1. WMo [Cmme], at 3 gigapascals: vdW-DF-cx (remark: without LO-TO splitting) highest Γ-point phonon frequency 265 cm⁻¹